{"compound": "trigonal hafnium disulfide", "space_group": "P-3m1", "system": "1T polytype, shear on the (0001) plane along [2-1-10], all other stress components relaxed", "method": "r²SCAN+rVV10", "remark": "the indices depend on the axes' setting, which may be turned 180° about c from the usual one", "gap between the layers (at 8.4% shear strain) [Å]": 3.073, "gap between the layers (at 9.5% shear strain) [Å]": 3.084, "gap between the layers (at 10.5% shear strain) [Å]": 3.099, "gap between the layers (at 14% shear strain) [Å]": 3.137}
{"compound": "tetragonal tin monoxide", "space_group": "P4/nmm", "system": "litharge structure, in tension along [001], other stresses relaxed", "method": "r²SCAN+rVV10", "gap between the layers (at 7.5% tensile strain) [Å]": 2.807, "gap between the layers (at 10% tensile strain) [Å]": 2.919, "gap between the layers (at 10.6% tensile strain) [Å]": 2.947, "gap between the layers (at 11.2% tensile strain) [Å]": 2.976, "gap between the layers (at 11.9% tensile strain) [Å]": 3.004, "gap between the layers (at 12.5% tensile strain) [Å]": 3.032}